First-principles data

Sc2SbS (space group R-3m, no. 166)
functional: DFT (r2SCAN)
occupation n_3p per S atom: 4.8
normalized first moment of the occupied S 3p projected density of states about E_F: -5.44 eV